{"compound": "orthorhombic Fe₇Ni₅", "space_group": "Cmmm", "method": "r²SCAN, with independent particles", "film's extinction coefficient k at 193 nm": 1.66, "film's refractive index n at 193 nm": 1.06}
{"compound": "Sb3S4Cl", "space_group": "Cc", "method": "HSE06", "calculated least direct gap [eV]": 2.99, "calculated band gap with spin-orbit coupling [eV]": 2.80, "density [g/cm³]": 3.27, "energy above competing phases [meV/atom]": 20}
{"compound": "trigonal Bi₂Sn₂Te₅", "space_group": "P3̄m1", "method": "HSE06", "calculated least direct gap [eV]": 0.70}
{"compound": "monoclinic ordered CuGaSe₁.₅S₀.₅", "space_group": "C2", "system": "gap: HSE06, wavelength: 589, thickness: 500", "method": "r²SCAN+rVV10", "calculated Kane energy of the transition across the least direct gap [eV]": 2.03}
{"compound": "orthorhombic MnIn₂F₆", "space_group": "Imma", "method": "r²SCAN+U", "formation energy [eV/atom]": -2.62}
{"compound": "NaBi5Ta4O18", "space_group": "Cm", "method": "r²SCAN", "density [g/cm³]": 9.12, "energy above competing phases [meV/atom]": -1, "cohesive energy [eV/atom]": 5.72}
{"compound": "monoclinic Hf₃ZrN (201̄) surface", "space_group": "Cm", "method": "r²SCAN", "surface energy [J/m2]": 2.19}
{"compound": "V3PN", "space_group": "Cmcm", "method": "PBEsol", "resistivity at 300 K of a square wire 8 nm wide [μΩ cm]": 59.7}